monoclinic Sn2S3Te (space group Pm, No. 6) was studied in rVV10, where its density of states within about 0.2 eV of the Fermi level equals 0.193 states/eV per atom.